Calculated properties

r2SCAN, Reuss's bound at 300 K run on rhombohedral lutetium scandium oxide LuScO3 (#148) finished: Reuss bulk modulus at 300 K by r2SCAN = 168.5 GPa
r2SCAN with independent particles and HSE06's gap, at long wavelengths run on Tl4MgNb2O8 (C2/m) finished: long-wave birefringence by independent particles = 0.019, long-wave refractive index by independent particles = 2.09
r2SCANh run on HgZn5Si6As12 (I-4) finished: net moment = 0.00 μB/atom
r2SCAN run on monoclinic rhodium iridium antimonide RhIrSb6 (#12) finished: energy of formation = -0.42 eV/atom
r2SCAN run on orthorhombic lutetium beryllium oxide Lu2BeO4 (#62) finished: density = 8.14 g/cm³, energy above competing phases = 42 meV/atom, cohesive energy = 6.97 eV/atom
optB86b-vdW run on orthorhombic Pd2Pt intermetallic (#62) finished: energy of formation = -0.03 eV/atom
r2SCAN+DMFT at 600 K with no U on the anions and a fixed double counting run on monoclinic Al2Fe2SiTe2 (#11) finished: daylight transmittance of a metal's 10 nm film by DMFT = 56 %, paramagnet's gap in DMFT's optics = 0.0 eV, weight of the conductivity under 0.5 eV by DMFT, as a share of the bands' = 69 %, absorption coefficient at 5000 nm by DMFT = 17.2 per μm, reflectance at 5000 nm by DMFT = 70 %, solar absorptance of a flat surface by DMFT = 66 %
r2SCAN run on triclinic Ge5Si11 (#1) finished: bulk modulus = 89 GPa